compound & symmetry & case & theory & result \\
\hline
MoSbBr & P6̄m2, no. 187 & - & LDA & density of states N(E) averaged over approximately EF ± 0.2 eV 1.034 states/eV per atom \\
SrMnPb₂ & I4/mmm, no. 139 & constrained to the SrMnSn₂ lattice & PBE & density of states N(E) averaged over approximately EF ± 0.2 eV 0.807 states/eV per atom; spin polarization near the Fermi level -20.40 %; maximum site-projected spin moment 3.619 μB \\